First-principles data

bare monoclinic HfO2(-111) slab, one impact of a neutral 25 eV C atom, incident at 90° to the surface plane, undeflected path 0.80 Å from O and 1.59 Å from Hf, respectively 1.2 and 1.2 Å beneath the highest host atom, depth positive below that atom, target temperature 0 K | r2SCAN molecular dynamics (remark: one trajectory, not a mean) | depth of the projectile at t = 0.4 fs: -2.66 Å | depth of the projectile at t = 3.6 fs: -2.03 Å | depth of the projectile at t = 6.7 fs: -1.40 Å | depth of the projectile at t = 9.8 fs: -0.77 Å | depth of the projectile at t = 12.9 fs: -0.14 Å | depth of the projectile at t = 16 fs: 0.47 Å
p(2×2) asymmetric-dimer model of clean Si(100), one impact of a neutral 25 eV Ar atom, angle of incidence 55° (normal = 0°), 0.80 Å from Si at the top and 1.31 Å from Si 1.4 Å below the top, 0 K, depth below the topmost host atom, negative for positions above it | r2SCAN molecular dynamics (remark: one trajectory, not a mean) | depth of the projectile at t = 1.2 fs: -2.63 Å | depth of the projectile at t = 7.1 fs: -2.25 Å | depth of the projectile at t = 13.1 fs: -1.88 Å | depth of the projectile at t = 19.2 fs: -1.52 Å | depth of the projectile at t = 26 fs: -1.19 Å | depth of the projectile at t = 34.2 fs: -1.04 Å
amorphous SiO2 with 4.1 Si-CH3 per nm², one impact of a neutral 15 eV Ar atom, incident along the normal, aimed at a point 0.1 Å from the middle of the widest gap between the top atoms, on a line that passes 1.83 Å from O 1.7 Å below the top and 1.53 Å from O 2.5 Å below the top, slab at 0 K, depths below the host's highest atom, negative above it | r2SCAN molecular dynamics (remark: one trajectory, not a mean; a learned potential made the glass) | depth of the projectile at t = 52.3 fs: 2.00 Å | depth of the projectile at t = 56.8 fs: 2.16 Å | depth of the projectile at t = 107.8 fs: 2.20 Å | depth of the projectile at t = 175.3 fs: 1.95 Å | depth of the projectile at t = 296.8 fs: 0.13 Å | depth of the projectile at t = 392.8 fs: -2.14 Å
β-Si3N4(0001), bare and reconstructed, one impact of a neutral 25 eV Ar atom, normal impact, 0.1 Å off the highest Si site, straight-line path 0.10 Å from an Si 0.6 Å beneath the top and 1.66 Å from an N at the top, slab temperature 0 K, depth zero at the host's top atom, positive beneath and negative above it | r2SCAN molecular dynamics (remark: one trajectory, not a mean) | depth of the projectile at t = 1.2 fs: -3.17 Å | depth of the projectile at t = 7.1 fs: -2.52 Å | depth of the projectile at t = 13 fs: -1.87 Å | depth of the projectile at t = 19.2 fs: -1.23 Å | depth of the projectile at t = 25.2 fs: -0.74 Å | depth of the projectile at t = 31.8 fs: -0.59 Å